B3LYP-D4/C-PCM predicts that the first transition state in the aqueous cleavage of the Si-Si bond of Si(OH)-Si at a corner of a ten-atom cage cut from silicon and capped with H, as on a (111) face (a cluster model of silicon) by HF (3 further explicit waters, etchant at 1 mol/L, associative path; at this point: Si-F forms and 2 H transfers) has a Si-Si distance (bond to the leaving group) of 2.457 Å, a magnitude of the imaginary frequency of 468 cm-1, a Si-F distance (forming bond) of 1.940 Å and an angle between the forming bond and the bond to the leaving group of 173 degrees. B3LYP-D4/C-PCM gives the second transition state in the aqueous cleavage of the Si-Si bond of SiH2(SiH3)-SiH3 (a cluster model of silicon) by OH⁻ (3 further explicit waters, etchant at 1 mol/L, associative path; at this point: Si-Si breaks) a Si-Si distance (bond to the leaving group) of 2.718 Å and a magnitude of the imaginary frequency of 112 cm-1. ωB97X-D3(BJ) gives the silylation channel of the gas-phase SiHCl3 + SiH4 reaction leading to SiH3SiCl3 + H2 a Si-Si distance (new bond in the first product) of 2.31 Å, a Si-Si Mayer bond order (new bond in the first product) of 0.94, a Hirshfeld charge on the Si at the reaction site in the first product of 0.26 e, a H-H distance (new bond in the second product) of 0.76 Å and a H-H Mayer bond order (new bond in the second product) of 1.00. B3LYP-D4/C-PCM gives the second transition state in the aqueous oxidation of the Si-Si bond of Si(SiH3)F2-SiH3 (a cluster model of silicon) by H2O2 with F⁻ (3 further explicit waters, etchant at 1 mol/L, its parts already together, multistep oxidation; at this point: Si-O forms, Si-Si breaks, O-O breaks and 3 H transfers) a Si-Si distance (bond to the leaving group) of 2.480 Å and a magnitude of the imaginary frequency of 375 cm-1. B3LYP-D4/C-PCM predicts that the first intermediate in the aqueous cleavage of the Si-Si bond of Si(OH)-Si at a corner of a ten-atom cage cut from silicon and capped with H, as on a (111) face (a cluster model of silicon) by HF2⁻ (3 further explicit waters, etchant at 1 mol/L, associative path; at this point: adduct) has a Si-Si distance (bond to the leaving group) of 2.497 Å, a Si-F distance (new bond) of 1.835 Å and an angle between the new bond and the bond to the leaving group of 176 degrees. B3LYP-D4/C-PCM gives the third transition state in the aqueous cleavage of the Si-Si bond of Si(OH)3-SiH3 (a cluster model of silicon) by water (2 further explicit waters, in pure water, associative path; at this point: Si-Si breaks) a Si-Si distance (bond to the leaving group) of 3.443 Å and a magnitude of the imaginary frequency of 93 cm-1. PBE0-D3(BJ) predicts that gaseous Si(SiCl3)(NMe2)3 has a Si-Si distance (centre to ligand) of 2.371 Å, a Si-N distance (centre to ligand) of 1.705 Å, an intrinsic atomic orbital charge on the central Si of 1.20 e and a Bader charge on the central Si of 2.93 e. B3LYP-D4/C-PCM gives the second transition state in the aqueous cleavage of the Si-Si bond of SiH2F-SiH3 (a cluster model of silicon) by HF2⁻ (3 further explicit waters, etchant at 1 mol/L, associative path; at this point: Si-Si breaks) a Si-Si distance (bond to the leaving group) of 3.088 Å and a magnitude of the imaginary frequency of 86 cm-1. B3LYP-D4/C-PCM gives the second transition state in the aqueous oxidation of the Si-Si bond of SiH2-SiH2 in the ring SiH2(SiH2)5 (a cluster model of amorphous silicon) by HO2⁻ (3 further explicit waters, etchant at 1 mol/L, multistep oxidation; at this point: Si-O forms, Si-Si breaks, O-O breaks and H transfer) a Si-Si distance (bond to the leaving group) of 2.512 Å and a magnitude of the imaginary frequency of 390 cm-1. B3LYP-D4/C-PCM gives the first transition state in the aqueous cleavage of the Si-Si bond of Si(BH3⁻)(SiH3)(OH)-SiH3 (a cluster model of silicon with boron) by OH⁻ (3 further explicit waters, etchant at 1 mol/L, associative path; at this point: Si-O forms) (remark: continuum solvation is poor at so high a charge) a Si-Si distance (bond to the leaving group) of 2.450 Å, a magnitude of the imaginary frequency of 130 cm-1, a Si-O distance (forming bond) of 2.204 Å and an angle between the forming bond and the bond to the leaving group of 167 degrees. B3LYP-D4/C-PCM gives the first transition state in the aqueous cleavage of the Si-Si bond of SiH2(OH)-Si(SiH3)3 (a cluster model of silicon) by water (3 further explicit waters, in pure water, direct path with no adduct; at this point: Si-O forms, Si-Si breaks and H transfer) a Si-Si distance (bond to the leaving group) of 3.495 Å, a magnitude of the imaginary frequency of 39 cm-1, a Si-O distance (forming bond) of 1.705 Å and an angle between the forming bond and the bond to the leaving group of 174 degrees. B3LYP-D4/C-PCM gives the intermediate in the aqueous cleavage of the Si-Si bond of Si(SiH3)F2-SiH3 (a cluster model of silicon) by HF (3 further explicit waters, etchant at 1 mol/L, associative path; at this point: adduct) a Si-Si distance (bond to the leaving group) of 2.351 Å.